{"compound": "Pd3Se8", "space_group": "R-3, No. 148", "method": "linear response in r2SCAN", "electron-phonon coupling constant": 0.60}
{"compound": "BaN", "space_group": "C2/m", "method": "linear response in r2SCAN", "electron-phonon coupling constant": 0.51}
{"compound": "GaGeO2", "space_group": "R3m", "method": "linear response in r2SCAN", "electron-phonon coupling constant": 0.81}
{"compound": "Ni12Y2P7", "space_group": "P-6, No. 174", "method": "linear response in r2SCAN", "electron-phonon coupling constant": 0.38}
{"compound": "Zn3RuHo2", "space_group": "R-3m, No. 166", "method": "linear response in r2SCAN", "electron-phonon coupling constant": 0.46}
{"compound": "A15 Nb3Si", "method": "linear response in r2SCAN", "electron-phonon coupling constant": 1.69}
{"compound": "Hg3Dy2", "space_group": "I4/mmm, No. 139", "method": "linear response in r2SCAN", "electron-phonon coupling constant": 0.44}
{"compound": "MnP-type palladium monogermanide", "space_group": "Pnma, No. 62", "method": "linear response in r2SCAN", "electron-phonon coupling constant": 0.32}